When one Ar atom in amorphous phase of Si₂N₂O (most favorable site in one cell, center to nearest glass atom 2.53 Å before insertion, shortest contact after insertion 2.70 Å for Ar–O, no thermal motion) is calculated with r2SCAN+rVV10 (remark: a learned potential made the glass), the atoms-in-molecules (AIM) charge on argon is -0.02 e, the greatest distance moved by any atom of the glass is 0.19 angstrom and the host strain energy is 0.15 eV. When one Ar atom in amorphous Si₄₀C₄₄H₆₀ (SiC:H, [H] = 42 at.%) (bottleneck in one amorphous cell, ringed by 9 Si and 9 C atoms, centred 1.56 Å from the closest atom of the unperturbed matrix, shortest contact d(Ar–H) = 2.09 Å, at the TS) is calculated with r2SCAN+rVV10 (remark: the glass is a bond-switching model), the atoms-in-molecules (AIM) charge on argon is -0.03 e, the greatest distance moved by any atom of the glass is 1.26 angstrom and the host strain energy is 1.27 eV.